DFT results

* V-phase AlSc2Si2: r2SCAN meta-GGA λ⟨ω²⟩ (r2SCAN, with any SOC correction) 282 meV², logarithmic average phonon frequency ω_log in r2SCAN, including any spin-orbit correction 27.9 meV
* YHg3 (space group P63/mmc): Eliashberg theory (on r2SCAN's linear response, with PBEsol's spin-orbit correction) λ⟨ω²⟩ (r2SCAN, with any SOC correction) 50 meV², ω_log 6.15 meV
* Ni4CuAl3 (space group P4/mmm): r2SCAN meta-GGA λ⟨ω²⟩ (r2SCAN, with any SOC correction) 129 meV², logarithmic average phonon frequency ω_log in r2SCAN, including any spin-orbit correction 17.6 meV, clean-limit depairing current density 0.00 MA/cm²
* Zr3MgC2 (space group P63/mmc, no. 194): r2SCAN meta-GGA λ⟨ω²⟩ (r2SCAN, with any SOC correction) 208 meV², logarithmic average phonon frequency ω_log in r2SCAN, including any spin-orbit correction 21.3 meV, clean-limit depairing current density 0.00 MA/cm²
* Ba2Au3Si (space group Fmmm): Eliashberg theory (on r2SCAN's linear response, with PBEsol's spin-orbit correction) λ⟨ω²⟩ (r2SCAN, with any SOC correction) 114 meV², logarithmic average phonon frequency ω_log in r2SCAN, including any spin-orbit correction 9.7 meV
* Ti3Si2 (space group P4/mbm, no. 127): r2SCAN meta-GGA λ⟨ω²⟩ (r2SCAN, with any SOC correction) 316 meV², logarithmic average phonon frequency ω_log in r2SCAN, including any spin-orbit correction 27.8 meV
* PtRhTe3 (space group R-3m): Eliashberg theory (on r2SCAN's linear response, with PBEsol's spin-orbit correction) λ⟨ω²⟩ (r2SCAN, with any SOC correction) 109 meV², logarithmic average phonon frequency ω_log in r2SCAN, including any spin-orbit correction 8.6 meV
* Al4Te2Se3 (space group C2/m): Eliashberg theory (on r2SCAN's linear response, with PBEsol's spin-orbit correction) λ⟨ω²⟩ (r2SCAN, with any SOC correction) 122 meV², logarithmic average phonon frequency ω_log in r2SCAN, including any spin-orbit correction 12.0 meV